compound & symmetry & theory & result \\
\hline
RbCr$_3$O$_8$ & C2/m, no. 12 & r²SCAN+U & ΔH$_f$ -2.0 eV per atom \\
GaPN2 & I-42d & HSE06 & calculated min. direct gap 2.33 eV \\
MnBe$_5$P$_4$ & I$\bar{4}$, no. 82 & r²SCAN+rVV10 & G 68.9 GPa; tensile modulus 163 GPa \\
Ni2GaOF5 & Pca21 & r²SCAN+U & largest local moment 1.75 Bohr magnetons; saturation magnetisation μ_0M_s 0.00 T; FM stabilisation energy against the most favourable competing order -14 meV per magnetic atom \\